With r2SCAN+rVV10, we obtain for Tl3S2 (space group Pm) a rigidity modulus of 9 GPa and a Young modulus of 23 GPa.
With DFT (r2SCAN), we obtain for Si2Se (space group Cmcm) a rigidity modulus of 21 GPa and a Young modulus of 50 GPa.
With DFT (r2SCAN), we obtain for CaNi4As2 (space group P42/mnm) a rigidity modulus of 65 GPa and a Young modulus of 169 GPa.
With DFT-PBEsol, we obtain for MgCoGe (space group P4/nmm) a rigidity modulus of 50 GPa and a Young modulus of 128 GPa.
Calculations on ZnMnTi2O6 (space group R3) with r2SCAN+U yield a rigidity modulus of 65 GPa and a Young modulus of 175 GPa.
With DFT (r2SCAN), we obtain for HfTaN (space group P4/nmm) a rigidity modulus of 124 GPa and a Young modulus of 317 GPa.
Calculations on MnPd7 (space group Fm-3m) with DFT (r2SCAN) yield a rigidity modulus of 57 GPa and a Young modulus of 155 GPa.
Calculations on MnPdSb6 (space group C2/m) with DFT (r2SCAN) yield a rigidity modulus of 33 GPa and a Young modulus of 82 GPa.